Simulation summary

LDA gives the C(N) defect (site 3 of 3) in Sc3In2AlN6 in P-3m1 (1 out of 18) (remark: doubtful: it includes the strain energy of another functional's geometry) an energy of substitution of 4.71 eV.

PBEsol predicts that the Hg(In) defect (site 4 of 4) in Ca2LaIn9 in P4/mmm (1 out of 18) has an energy of substitution of -0.01 eV.